Rb2P2S6 (space group Immm) | r2SCAN+rVV10 | specific heat at constant volume at 298 K: 0.508 kJ/(kg K)
Rb3SbS3 (space group P213) | r2SCAN+rVV10 | specific heat at constant volume at 298 K: 0.351 kJ/(kg K)
Ga7BN8 (space group Cm) | r²SCAN | specific heat at constant volume at 298 K: 0.439 kJ/(kg K)
La3O4Br (space group Cmcm) | r²SCAN | specific heat at constant volume at 298 K: 0.312 kJ/(kg K)
BaLi2SiSe4 (space group I-42m) | r2SCAN+rVV10 | specific heat at constant volume at 298 K: 0.367 kJ/(kg K)
GaScAg2S4 (space group I-4) | r²SCAN | specific heat at constant volume at 298 K: 0.397 kJ/(kg K)
Al12CaO19 (space group P63mc) | r²SCAN | specific heat at constant volume at 298 K: 0.770 kJ/(kg K)
orthorhombic TiTb2O5 | r²SCAN | specific heat at constant volume at 298 K: 0.346 kJ/(kg K)
SiTe (space group Cmc21) | r2SCAN+rVV10 | specific heat at constant volume at 298 K: 0.285 kJ/(kg K)
YLa3Rb4S8 (space group R-3m) | r2SCAN+rVV10 | specific heat at constant volume at 298 K: 0.343 kJ/(kg K)
Sr2VO4Cl (space group Pbcm) | r²SCAN | specific heat at constant volume at 298 K: 0.491 kJ/(kg K)
MnPb8Si6O21 (space group R-3c) | r2SCAN+U | specific heat at constant volume at 298 K: 0.297 kJ/(kg K)